Computed values

- Ta₂W₅ [C2/m]: mBEEF density of states within about 0.2 eV of the Fermi energy 0.392 states/eV per atom